Simulation summary

According to GLLB-SC, KSeO2F (space group P21/m) (+1.6% uniaxial strain along [100], other dimensions held) has a computed minimum vertical band gap of 6.109 eV.
According to HSEsol, ordered Na$_{0.5}$Li$_{1.5}$O (space group P$\bar{4}$m2) has a computed minimum vertical band gap of 5.442 eV.
According to PBEsol, AlSb (space group P4$_2$/mnm) has a computed minimum vertical band gap of 0.970 eV. Measurements on AlSb (zincblende, F-43m) find a smallest direct gap of 2.4 eV.
At the HSE06 level, ordered MgS$_{0.5}$Te$_{0.5}$ (space group I$\bar{4}$2d) (at 3 GPa) shows a computed minimum vertical band gap of 3.584 eV.
According to HSE06+D3(BJ), ordered HfS$_{1.75}$Te$_{0.25}$ (space group Pm) has a computed minimum vertical band gap of 0.279 eV.
At the rMS-RPBEl level, O$_3$PbSi (space group Pm$\bar{3}$m) ((001)-plane biaxial strain: -3%) shows a computed minimum vertical band gap of 2.864 eV.
At the r2SCAN level, O$_9$Pb$_4$Ta$_2$ (space group P6$_3$/m) shows a computed minimum vertical band gap of 3.179 eV.
According to r2SCAN, CdGeIn$_4$O$_8$ (space group R3m) has a computed minimum vertical band gap of 1.856 eV.
According to HSE06, Cd$_2$MgS$_5$Zn$_2$ (space group Imm2) ((001)-plane biaxial strain: +1%) has a computed minimum vertical band gap of 2.759 eV, a strain energy of 0.920 meV atom⁻¹ and an average in-plane stress (σ$_{xx}$ + σ$_{yy}$)/2 (tensile > 0) of 0.645 GPa.
According to HSE06, cubic perovskite O$_3$SiSr (+1.5% uniaxial deformation along [110]) has a computed minimum vertical band gap of 5.125 eV.
According to DD-r2SCANH, AgAlSeTe (space group I2$_1$2$_1$2$_1$) has a computed minimum vertical band gap of 2.421 eV.
According to PBEsol, CsHf$_2$N$_3$ (space group P$\bar{3}$m1) has a computed minimum vertical band gap of 1.794 eV.
At the PBEsol level, Cd$_3$Mg$_2$S$_3$Te$_2$ (space group R3m) (-0.8% uniaxial deformation along [11$\bar{2}$0]) (remark: doubtful: the gap is so narrow that the bands may be crossed or inverted) shows a computed minimum vertical band gap of 0.101 eV.
At the r2SCAN level, Cu$_2$HgSe$_2$Te$_2$Zr (space group Fmm2) ((100)-plane biaxial strain: -1%) shows a computed minimum vertical band gap of 0.353 eV.
At the DD-r2SCANH level, BLiO$_4$Ti (space group I$\bar{4}$) shows a computed minimum vertical band gap of 7.253 eV.
At the r2SCAN level, Pb$_3$Se$_2$Sn$_2$Te$_3$ (space group R3m) shows a computed minimum vertical band gap of 0.505 eV.